| compound | symmetry | case | method | result |
|---|---|---|---|---|
| wurtzite GaN | No. 186 | Cd atom occupying a Ga lattice site neighboring a Zn atom occupying a Ga lattice site, Q = 0, S = 1, ~C1 | DD-PBE0 on HSE06 geometries | total cadmium spin population 0.07 electrons; total gallium spin population -0.04 electrons; total nitrogen spin population 1.94 electrons; total zinc spin population 0.04 electrons |
| cassiterite (SnO$_2$) | - | Cd atom occupying a Sn lattice site, charge state +1, total spin 3/2, approximate point group C1 | DD-PBE0 on HSE06 geometries | total cadmium spin population 0.15 electrons; total oxygen spin population 2.90 electrons; total tin spin population -0.04 electrons |
| MgO | Fm-3m | Cd on Mg's site, charge +1, spin 1/2, about D2h symmetry | DD-PBE0 on HSE06 geometries | total cadmium spin population 0.12 electrons; total magnesium spin population -0.02 electrons; total oxygen spin population 0.90 electrons |